First-principles data

A (310) slab of CuAl (C2/m) (outer planes as cut: Cu/Al2/Al/Cu at depths of 0.0/0.4/0.5/0.9 Å, axes: 12.1 × 4.1 × 6.9 Å) was studied in r²SCAN+rVV10//rev-vdW-DF2 (remark: not checked against measurements), where its γ_surf (at mid-range chemical potentials) equals 1.80 J/m2.
Intact adsorbed EtSH on O-covered Mo(110) (0.50 ML, threefold sites, 2×1) (adsorbed at an areal density of 0.89/nm²) was studied in r²SCAN on r²SCAN+rVV10 geometries (remark: at best metastable, as a reacted form is lower), where its Φ_(surface+adsorbate) equals 4.01 eV.
vacant O site in amorphous In–Zn oxide (In:Zn = 5:1) (averaged over samples) was studied in DD-PBE0 + transition-state theory with r²SCAN prefactors (remark: a learned potential made the glass; not checked against measurements), where its log10 of the defect diffusion coefficient in cm²/s for charge state +2 at 100 °C equals -17.1, its log10 of the defect diffusion coefficient in cm²/s for charge state +2 at 200 °C equals -13.8, its log10 of the defect diffusion coefficient in cm²/s for charge state +2 at 300 °C equals -11.6 and its log10 of the defect diffusion coefficient in cm²/s for charge state +2 at 400 °C equals -10.2.
the gas-phase ligand exchange Ir(acac)(CO)2 + BH3 → IrH(CO)2 + BH2OC(CH3)(CHC(CH3)(O)) (acac: acetylacetonate) was studied in transition-state theory with Eckart tunneling on PBE0-D3(BJ)//ωB97X-D3(BJ) (remark: not checked against measurements; overstated, as the saddle lies below the reactants), where its log10 k_HPL at 100 °C (k in cm³/molecule/s) equals -10.3, its log10 k_HPL at 200 °C (k in cm³/molecule/s) equals -10.9, its log10 k_HPL at 300 °C (k in cm³/molecule/s) equals -11.3 and its log10 k_HPL at 400 °C (k in cm³/molecule/s) equals -11.5.
oxygen vacancy in amorphous In–Ga–Zn–O (In:Ga:Zn = 3:1:2) (Fermi level at the conduction band edge, relative to ½O2) was studied in DD-PBE0 (remark: a learned potential made the glass; not checked against measurements), where its root-mean-square deviation of the formation energy from its site average, charge +2 equals 0.60 eV.
Si-terminated NiSi2(111) with an adlayer of CO (in-plane cell area 1.15 nm²) was studied in RPBE//rev-vdW-DF2 (remark: not checked against measurements; at best metastable in rev-vdW-DF2), where its mean energy of adsorption per adsorbed species at 7.8 nm⁻² (more negative = stronger binding, zero = unbound) equals 0.11 eV and its mean energy of adsorption per adsorbed species at 9.5 nm⁻² (more negative = stronger binding, zero = unbound) equals 0.13 eV.
Within HISS, a-In-Zn-O (In:Zn = 1:3) containing an O_i defect (at a site where it rests at charge 0 as a peroxide ion, with O bonded to Zn at 2.12 Å, In at 2.16 Å, and O bonded to Zn at 1.99 Å, Zn at 2.04 Å, Zn at 2.13 Å, Fermi level at the conduction band minimum, against ½O2) (remark: a learned potential made the glass; not checked against measurements, and a related check on crystals missed; one site in one model) is found to have an E_form, charge state 0 of 0.62 eV and an E_form, charge state -2 of -1.41 eV.
N_O in low-density a-InGaZnO4 (4.75 g/cm³) (O site whose first coordination shell was Ga, Ga, In and Zn at 1.84, 2.02, 2.25 and 2.35 Å, respectively) was studied in DD-PBE0 (remark: a learned potential made the glass; not checked against measurements, and a related check on crystals missed; one site in one model), where its (-1/+1) level's depth below the conduction band minimum equals 1.52 eV and its (-1/+1) level relative to the valence band maximum equals 2.58 eV.
the second transition state in the aqueous cleavage of the Si-O bond of Si(OH)F2-OSiH3 (a cluster model of SiO2) by water (helped by NH3) (3 further explicit waters, etchant at 1 mol/L, associative path; at this point: Si-O breaks) was studied in ωB97M-V/SMD//B3LYP-D4, where its Wiberg bond index of the Si–O bond to the leaving group equals 0.14, its intrinsic atomic orbital partial charge on the central silicon atom equals 2.01 e and its intrinsic atomic orbital (IAO) charge of the departing oxygen equals -1.03 e.
Within r²SCAN+rVV10, the reaction [C4H10N]* + HfCp(NMe2)3 → NMe2* + [C4H10N]Hf(C5H5)(NMe2)2 (HfCp(NMe2)3 = (cyclopentadienyl)tris(dimethylamido)hafnium) at a full inhibitor layer of butylamine (bound by BuNH2 + OH* → C4H10N* + H2O; 4.2 per nm²), less one molecule per cell, on amorphous HfO2 surface with an OH density of 6.7 nm⁻² (A = 1.19 nm² per cell) (remark: not checked against measurements; from a constrained structure, not a true saddle; one patch of a glass that a learned potential made; the constraint may raise the top) is found to have a TS energy relative to separated reactants of 0.48 eV and a barrier height measured from the adsorbed state of 1.29 eV.
Within r2SCAN, WC (P-6m2) (WC prototype, [2-1-10] tensile loading, all other stresses zero) is found to have a min. W-C distance at max. stress (neighbors defined at zero strain) of 2.13 Å and a longest W-C distance at maximum stress among pairs that are neighbours in the undeformed lattice of 2.39 Å.
gaseous BCl(OtBu) (name: (tert-butoxo)chloroboron) was studied in r²SCAN-D4//ωB97X-D3(BJ) (remark: not checked against measurements), where its first vertical ionization energy equals 7.95 eV, its adiabatic ionization potential equals 6.20 eV, its vertical first electron affinity equals 0.10 eV, its adiabatic electron affinity for forming the anion as weakly bound fragments equals 0.93 eV and its negative-ion vertical detachment energy (ion made up of loosely held fragments) equals 3.99 eV.
Within PBE0-D3(BJ), the gas-phase reaction PCl2(SH) → PCl2 + SH is found to have a P-S bond length to the leaving ligand in the reactant of 2.108 Å, a Wiberg-Mayer bond order to the leaving group (total) of 1.03, a relaxed force constant (1/compliance constant) of the scissile bond of 227 N/m, a sum of Bader atomic charges over the leaving ligand in the reactant of -0.29 e and an electronic bond dissociation energy without fragment relaxation of 267 kJ mol⁻¹.
Sn-site Cu in tetragonal SnO (optimal growth conditions for doping, Cu at -0.03 eV and Sn at 0 eV on a chemical-potential scale where the pure elements are 0) was studied in r²SCAN+rVV10 with HSE06 band edges (remark: an unsure finite-size correction; not checked against measurements), where its formation energy in the 0 charge state with the Fermi level at the valence band maximum equals 1.58 eV, its formation energy in the -1 charge state with the Fermi level at the valence band maximum equals 2.06 eV and its formation energy ΔEf with the Fermi level at the center of the bandgap equals 1.58 eV.
Within r²SCAN+rVV10, the etch step (*O)3SiH + HF(g) + NH3(g) → (*O)2SiHF + *OH + NH3(g) (HF breaking the Si-O back bond, with NH3 as the proton's relay) on α-cristobalite SiO2(101) with 4.9 Si-H per nm² (simulation cell of 1.63 nm²) is found to have a bond length d_Si–F in the product for the bond formed in the reaction of 1.59 Å and a bond length d_O–H in the product for the bond formed in the reaction of 0.96 Å.
Within PBE0-D3(BJ), the gas-phase reaction AsH2(tBu) + NH3 → AsH2(NH2) + isobutane (remark: not checked against measurements; the barrier from the reactants' complex may be much higher) is found to have a ΔH^‡ at 298 K for one step, referenced to isolated reactants of 247.8 kJ mol⁻¹ and an activation entropy at 298 K and 1 bar for a single step, relative to separated reactants of -144 J/(mol K).
O-site F paired with the O vacancy in bixbyite In2O3 (Ia-3) (charge +1, atom: O with 4 In at 2.13 to 2.27 Å, 2.7 Å from the defect) was studied in HSE06 ΔSCF on r²SCAN geometries (remark: such values missed their lab check), where its O 1s core-level binding energy shift from the defect-free crystal equals 0.39 eV.
Al-site As in α-Al2O3 (charge state -2) was studied in r2SCAN, where its q_Bader(O) averaged over 3 atoms 2.0 Å from the defect center equals -1.56 e, its Bader charge on a single Al atom at 2.7 Å from the defect centre equals 2.47 e, its q_Bader(O) averaged over 6 atoms 2.8 Å from the defect center equals -1.67 e, its q_Bader(Al) averaged over 5 atoms 3.0 Å from the defect center equals 2.51 e, its Bader charge on a single Al atom at 3.3 Å from the defect centre equals 2.52 e and its Bader charge on a single Al atom at 4.1 Å from the defect centre equals 2.50 e.
the aqueous cleavage of the Si-O bond of SiH-O at a corner of the cage Si4O6, whose other corners bear H (a cluster model of hydrogen silsesquioxane) by OH⁻ (associative pathway, 3 additional explicit waters, etchant concentration 1 mol/L) was studied in LC-ωPBE-D3(BJ)/SMD//B3LYP-D4 (remark: this method missed its lab check; in ωB97M-V/SMD it lies below a neighboring minimum, so is no barrier from that side), where its relative Gibbs energy of TS2 (2 H transfers, 25 °C, separated reactants = 0) equals 25.4 kJ mol⁻¹.
Within CCSD(T)//ωB97X-D3(BJ), dissociative electron attachment to gas-phase W(OH)3 forming OH⁻ and W(OH)2 (remark: not checked against measurements; a ground state's spin is unsure) is found to have a thermochemical threshold at 0 K of 2.42 eV.
CH3NH2* → CH3NH* + H* on the Al-terminated θ-CuAl2(001) surface was studied in r²SCAN+rVV10//rev-vdW-DF2 (remark: the same calculation in rev-vdW-DF2 missed its lab check), where its intrinsic activation energy of the surface step, from the adsorbed reactant equals 0.96 eV and its apparent activation energy relative to the gas-phase reactant equals -0.27 eV.
Within ωB97M-V//ωB97X-D3(BJ), the gas-phase dissociative electron attachment e⁻ + SnMe(vinyl) → Sn(vinyl)⁻ + CH3 (remark: not checked against measurements) is found to have a thermochemical threshold at 0 K of 1.40 eV.
the gas-phase dissociative ionization e⁻ + MeNHNH2 → CH3NNH2⁺ + H + 2 e⁻ (parent molecule: methylhydrazine) was studied in B2GP-PLYP-D3(BJ)//ωB97X-D3(BJ) (remark: this method's mean absolute error is over its lab check's limit), where its thermochemical threshold at 0 K equals 10.24 eV.
the gas-phase ion-pair formation e⁻ + Al(iPr)Cl2 → Al(iPr)Cl⁺ + Cl⁻ + e⁻ was studied in B2GP-PLYP-D3(BJ)//ωB97X-D3(BJ) (remark: not checked against measurements), where its thermochemical threshold at 0 K equals 8.22 eV.
A freestanding 1.03 nm thick membrane with (110) surface orientation, made of PtAl (P2_13) (N = 18 atomic layers, both surfaces ending in Al, truncated 0.65 Å above the next Al/Pt plane, T = 300 K, J ∥ [001], atomic-sphere-projected weights) was studied in r2SCAN, where its proportion of the total ballistic conductance G_bal in atomic plane 13 from the top (a plane of aluminum) equals 1.1 %, its fraction of the ballistic conductance carried by layer 14 from the top (Al/Pt) equals 7.0 %, its proportion of the total ballistic conductance G_bal in atomic plane 15 from the top (a plane of platinum) equals 6.1 %, its proportion of the total ballistic conductance G_bal in atomic plane 16 from the top (a plane of platinum) equals 7.9 %, its fraction of the ballistic conductance carried by layer 17 from the top (Al/Pt) equals 9.2 % and its proportion of the total ballistic conductance G_bal in atomic plane 18 from the top (a plane of aluminum) equals 2.0 %.
Within LC-ωPBE-D3(BJ)/SMD//B3LYP-D4, the aqueous hydrolysis of the Si-N bond of SiF3-NHSiH3 (Si3N4 cluster model) assisted by F⁻ (associative pathway, 3 additional explicit waters, etchant concentration 1 mol/L) (remark: this method missed its lab check; another path, with a much lower barrier, may be taken instead; ωB97M-V's Si-N barriers are far below those from measured etch rates) is found to have an activation free energy at 25 °C (largest rise from the reactants or any earlier minimum) of 71.4 kJ mol⁻¹ and a per-bond log10 TST rate (rate in s⁻¹) for 1 M etchant at T = 25 °C of 0.3.
ScGe2 (Cmcm) was studied in RPBE (remark: not checked against measurements), where its ρ₀λ product along a (constant mean free path approximation) equals 13.7 ×10⁻¹⁶ Ω m², its ρ₀λ product along b (constant mean free path approximation) equals 17.9 ×10⁻¹⁶ Ω m², its c-axis ρ₀λ figure of merit in the constant-mean-free-path approximation equals 9.74 ×10⁻¹⁶ Ω m² and its direction-averaged ρ₀λ product (constant mean free path approximation) equals 13.0 ×10⁻¹⁶ Ω m².
(010)-oriented β-Ga2O3 with a hydroxylated surface (5.8 bridging and 5.8 terminal OH per nm²), treated with HCl to an adsorbed density of 2.9 nm⁻² (surface area of 1.37 nm² per cell) was studied in r²SCAN+rVV10 (remark: from a provisional projection), where its initial-state average ICOHP of the back bonds to O left unbroken, for surface Ga that gains 1 added Cl neighbours equals -5.05 eV and its final-state average ICOHP of the unbroken back bonds to O of surface Ga atoms having 1 added Cl neighbours equals -4.88 eV.
the first transition state in the aqueous oxidation of the Ge-Si bond of GeH2(OH)-SiH3 (a cluster model of SiGe) by HO2⁻ (3 further explicit waters, etchant at 1 mol/L, multistep oxidation; at this point: Si-O forms and H transfer) was studied in ωB97M-V/SMD//B3LYP-D4, where its Wiberg bond index of the Ge–Si bond to the leaving group equals 0.97, its intrinsic atomic orbital partial charge on the central germanium atom equals 0.64 e and its intrinsic atomic orbital (IAO) charge of the departing silicon equals 0.44 e.
Within PBE0-D3(BJ)//ωB97X-D3(BJ), the gas-phase dissociative ionization e⁻ + ReO(OH) → ReO⁺ + OH + 2 e⁻ (remark: not checked against measurements; a ground state's spin is unsure) is found to have a thermochemical threshold at 0 K of 13.34 eV.
Within PBE0-D3(BJ), the gas-phase reaction Mg(guan)2 → Mg(guan) + guan (guan: N,N'-diisopropyl-2-dimethylamidoguanidinato) (remark: not checked against measurements) is found to have a BDE at 298 K of 422.6 kJ mol⁻¹ and a reaction entropy ΔSr (298 K, 1 bar) of 220 J/(mol K).
AuAl2 (Fm-3m) (fluorite-type structure, in tension along [100], other stresses relaxed) was studied in r2SCAN (remark: past the first instability in r2SCAN), where its transverse strain ε⊥ orthogonal to [010] and the load under an applied tensile strain of 17.5% equals -5.9 %, its transverse strain ε⊥ orthogonal to [010] and the load under an applied tensile strain of 20% equals -6.5 %, its transverse strain ε⊥ orthogonal to [010] and the load under an applied tensile strain of 22.5% equals -7.0 %, its transverse strain ε⊥ orthogonal to [010] and the load under an applied tensile strain of 25% equals -7.5 %, its transverse strain ε⊥ orthogonal to [010] and the load under an applied tensile strain of 27.5% equals -8.0 % and its transverse strain ε⊥ orthogonal to [010] and the load under an applied tensile strain of 30% equals -8.3 %.